Computed values

At the PBEsol level, AlIn2Te2S2 [Cm] shows a density of states within about 0.2 eV of the Fermi level of 0.299 states/eV per atom. At the PBEsol level, In7As2Sb5 [R3m] (-1.5% uniaxial deformation along [11-20]) shows a volume of 32.6 Å³ per atom.